| Crystal | Symmetry | System | Functional | Remark | Total reaction energy per atom removed [eV] |
|---|---|---|---|---|---|
| HfO<sub>2</sub>(-111) (monoclinic, fluorinated surface, 18.3 F/nm²) | - | reaction Hf* + 4 F* + C2H6(g) → Hf vacancy + HfF3(C2H5)(g) + HF(g) at a top Hf atom (originally bonded to already come out onto the surface, 6.3 Å from its site, and has 6 F), with surface reconstruction, 1.31 nm² surface cell | RPBE//r2SCAN+rVV10 | r2SCAN+rVV10 missed its lab check on which materials etch; the surface has many rebuilt forms, and lower ones may exist; the surface is metastable, as it has a lower form | 3.35 |
| ZrF<sub>4</sub> (bulk) | C2/c | etch reaction ZrF4(s) + 2 pyridine(g) → ZrF4(py)2(g) (py = pyridine) | r2SCAN+rVV10 | - | 0.44 |